Simulation summary

Formula  Case  Method  Remark  Result
methylated amorphous SiO2 with 2.8 Si-CH3/nm² and 1.4 OH/nm² (model of SiOCH)  reaction [C4H7O2]* + Ru(tmm)(CO)3 → [C4H7O2]Ru(tmm)(CO)2* + CO (Ru(tmm)(CO)3 = tricarbonyl(trimethylenemethane)ruthenium) at a full inhibitor layer of butanoic acid (bound by nPrCOOH + OH* → C4H7O2* + H2O; 0.7 per nm²), 1.45 nm² cell, gas at 10 Pa  transition-state theory on r2SCAN+rVV10  not checked against measurements; an unconfirmed saddle; one patch of a glass that a learned potential made; the slab may have a lower form; with estimated vibrations  common logarithm of the net per-site reaction rate in s⁻¹ at 150 °C, competition from other reactions ignored -18.2; common logarithm of the net per-site reaction rate in s⁻¹ at 250 °C, competition from other reactions ignored -14.8; common logarithm of the net per-site reaction rate in s⁻¹ at 350 °C, competition from other reactions ignored -12.5
amorphous Si3N4 with 4.3 NH2 and 4.3 NH per nm²  reaction N-H* + MoCp2H2 → N-MoH(C5H5)2* + H2 (MoCp2H2 = bis(cyclopentadienyl)dihydridomolybdenum) at a full inhibitor layer of acetylacetone (enol) (bound by Hacac + NH2* → C5H7O2* + NH3; 3.4 per nm²), less one molecule per cell,, 1.16 nm² cell, gas at 10 Pa  transition-state theory on r2SCAN+rVV10  not checked against measurements; a spectator ligand has slipped on or left its metal; an unconfirmed saddle; its edge-sharing tetrahedra may be unusually reactive; one patch of a glass that a learned potential made; the separated products may be too high; the slab has a lower form; with estimated vibrations  common logarithm of the net per-site reaction rate in s⁻¹ at 150 °C, competition from other reactions ignored -32.7; common logarithm of the net per-site reaction rate in s⁻¹ at 250 °C, competition from other reactions ignored -26.8; common logarithm of the net per-site reaction rate in s⁻¹ at 350 °C, competition from other reactions ignored -22.7
amorphous Al2O3 with 7.2 OH/nm²  reaction [C4H12NSi]* + Mo(MeCp)(CO)2(NO) → [C4H12NSi]Mo(MeCp)(CO)(NO)* + CO (Mo(MeCp)(CO)2(NO) = dicarbonyl(methylcyclopentadienyl)(nitrosyl)molybdenum) at a full inhibitor layer of bis(dimethylamino)dimethylsilane (bound by SiMe2(NMe2)2 + H* → SiC4H12N* + C2H7N; 1.8 per nm²), 1.11 nm² cell, gas at 10 Pa  transition-state theory on HSE06-D3(BJ)//r2SCAN+rVV10  not checked against measurements; an unconfirmed saddle; one patch of a glass that a learned potential made; the slab has a lower form; with estimated vibrations  common logarithm of the net per-site reaction rate in s⁻¹ at 150 °C, competition from other reactions ignored -20.3; common logarithm of the net per-site reaction rate in s⁻¹ at 250 °C, competition from other reactions ignored -16.9; common logarithm of the net per-site reaction rate in s⁻¹ at 350 °C, competition from other reactions ignored -14.6
bare Mo(110)  reaction MoCl5 → MoCl4* + Cl* at a full inhibitor layer of benzenethiol (bound by PhSH → C6H5* + S* + ½ H2; 2.0 per nm²), 1.54 nm² cell, gas at 10 Pa  transition-state theory on optB88-vdW//r2SCAN+rVV10  not checked against measurements; an upper limit; other bonds change too; the inhibitors move aside, over an unknown barrier; with estimated vibrations  common logarithm of the net per-site reaction rate in s⁻¹ at 250 °C, competition from other reactions ignored 4.1; common logarithm of the net per-site reaction rate in s⁻¹ at 400 °C, competition from other reactions ignored 4.1; common logarithm of the net per-site reaction rate in s⁻¹ at 550 °C, competition from other reactions ignored 4.0
amorphous HfO2 with 6.7 OH/nm²  reaction Hf(NMe2)4 → HfC8H24N4(H)* (in which the surface's O-H bond parts, with what it took from the surface in brackets; Hf(NMe2)4 = tetrakis(dimethylamido)hafnium) at a full inhibitor layer of ethanethiol (bound by EtSH + OH* → C2H5S* + H2O; 3.3 per nm²), less one molecule per cell,, 1.19 nm² cell, gas at 10 Pa  transition-state theory on ωB97M-V//r2SCAN+rVV10  not checked against measurements; one patch of a glass that a learned potential made; the product can fall back, so it assumes a further step that takes 1 s; with estimated vibrations  common logarithm of the net per-site reaction rate in s⁻¹ at 150 °C, competition from other reactions ignored 1.6; common logarithm of the net per-site reaction rate in s⁻¹ at 250 °C, competition from other reactions ignored -2.7; common logarithm of the net per-site reaction rate in s⁻¹ at 350 °C, competition from other reactions ignored -5.6
bare TiN(100)  reaction RuO4 → RuO3* + O* at a full inhibitor layer of CF3COOH (bound by CF3COOH → C2O2F3* + ½ H2; 5.6 per nm²), less one molecule per cell,, 1.78 nm² cell, gas at 10 Pa  transition-state theory on r2SCAN+rVV10  not checked against measurements; the product can fall back, so it assumes a further step that takes 1 s; with estimated vibrations  common logarithm of the net per-site reaction rate in s⁻¹ at 150 °C, competition from other reactions ignored -7.6; common logarithm of the net per-site reaction rate in s⁻¹ at 250 °C, competition from other reactions ignored -6.0; common logarithm of the net per-site reaction rate in s⁻¹ at 350 °C, competition from other reactions ignored -4.9
amorphous Ta2O5 with 4.7 OH/nm²  reaction Mo(cht)(CO)3 → Mo(cht)(CO)2* + CO (Mo(cht)(CO)3 = tricarbonyl(cycloheptatriene)molybdenum), 1.27 nm² cell, gas at 10 Pa  transition-state theory on rev-vdW-DF2//r2SCAN+rVV10  this method missed its lab check on sticking probabilities; one patch of a glass that a learned potential made; other bonds change too; the slab has a lower form  common logarithm of the net per-site reaction rate in s⁻¹ at 150 °C, competition from other reactions ignored -8.9; common logarithm of the net per-site reaction rate in s⁻¹ at 250 °C, competition from other reactions ignored -7.7; common logarithm of the net per-site reaction rate in s⁻¹ at 350 °C, competition from other reactions ignored -6.9; common logarithm of the net per-site reaction rate in s⁻¹ at 450 °C, competition from other reactions ignored -6.3
clean (110) surface of tungsten  reaction HfCp(NMe2)3 → Hf(C5H5)(NMe2)2* + NMe2* (HfCp(NMe2)3 = (cyclopentadienyl)tris(dimethylamido)hafnium) at a full inhibitor layer of benzenethiol (bound by PhSH → C6H5* + S* + ½ H2; 2.0 per nm²), 1.48 nm² cell, gas at 10 Pa  transition-state theory on r2SCAN+rVV10  not checked against measurements; the inhibitors move aside, over an unknown barrier; the product can fall back, so it assumes a further step that takes 1 s; with estimated vibrations  common logarithm of the net per-site reaction rate in s⁻¹ at 150 °C, competition from other reactions ignored -26.5; common logarithm of the net per-site reaction rate in s⁻¹ at 250 °C, competition from other reactions ignored -25.3; common logarithm of the net per-site reaction rate in s⁻¹ at 350 °C, competition from other reactions ignored -24.4
clean (0001) surface of ruthenium  reaction [C3H7O]* + HfCp(NMe2)3 → NMe2* + [C3H7O]Hf(C5H5)(NMe2)2 (HfCp(NMe2)3 = (cyclopentadienyl)tris(dimethylamido)hafnium) at a full inhibitor layer of isopropanol (bound by iPrOH → C3H7O* + ½ H2; 3.8 per nm²), 1.57 nm² cell, gas at 10 Pa  transition-state theory on optB88-vdW//r2SCAN+rVV10  not checked against measurements; an unconfirmed saddle; the separated products may be too high; with estimated vibrations  common logarithm of the net per-site reaction rate in s⁻¹ at 150 °C, competition from other reactions ignored -16.5; common logarithm of the net per-site reaction rate in s⁻¹ at 250 °C, competition from other reactions ignored -14.7; common logarithm of the net per-site reaction rate in s⁻¹ at 350 °C, competition from other reactions ignored -13.4